First-principles data

We ran r²SCAN on SrGeF6 [Fm-3m] (remark: without LO-TO splitting) and found that its ω_max(Γ) is 661 cm⁻¹.